Calculated properties

Within DFT-HSE06, Ag1 Cd1 Y2 [#123] (ε$_{biax}$ = +2.4% in the (001) plane, all other strains zero) is found to have a lowest optical phonon at the zone centre (negative if imaginary) of 66.01 cm⁻¹.
Within DFT-r2SCAN, Ag1 Ba1 Si1 Zn2 [#107] is found to have a volume of 21.7 Å³ per atom.
Within DFT-r2SCAN, C1 N1 Nb1 Ta1 [#164] (with the lattice vectors of TaMoCN) is found to have a mean distance to the nearest neighbour of 2.204 Å and a mean distance from the Nb site to its 6 nearest neighbours of 2.243 Å.
F [#176] (at p = 4 GPa) was studied in HSE06+D3 (remark: doubtful: two programs disagree under rVV10), where its computed smallest direct gap equals 6.496 eV.
Within DFT-HSE06, La1 S2 Y1 [#123] is found to have an elastic Debye temperature of 341.3 K.
Hf4C2AsSe [P-6m2] was studied in DFT-PBEsol, where its density of states within about 0.2 eV of the Fermi level equals 0.309 states/eV per atom, its shear modulus (Hill average) equals 120.1 GPa, its Young's modulus (Hill average) equals 294.3 GPa, its elastic constant C11 equals 303.8 GPa, its elastic constant C12 equals 96.99 GPa and its elastic constant C13 equals 119.7 GPa.
Within DFT-HSE06, W3B2 [P4/mbm] (remark: without LO-TO splitting) is found to have a highest zone-center phonon of 605 cm⁻¹.
Cd3 Pt2 Sr1 [#191] was studied in r2SCAN+SOC, where its volume equals 22.0 Å³ per atom.